Computed values

Task: estimate the HSE06-D3(BJ) on r²SCAN+rVV10 geometries result for a bilayer of PtSSe (Se-Pt-S from the bottom) on H-MoTe2 in AbA CbA stacking (registry given bottom first, anions in caps, strained to a shared lattice constant a) (remark: not checked against measurements; sensitive to the layer spacing, which this method didn't relax).
Answer: energy measured from that of the AbA BaC registry 23.65 meV per unit cell